Computed values

r2SCAN+rVV10 gives Y2Sc3InN6 [C2/m] (remark: doubtful: it includes the strain energy of another functional's geometry) an E_form of -1.8 eV per atom.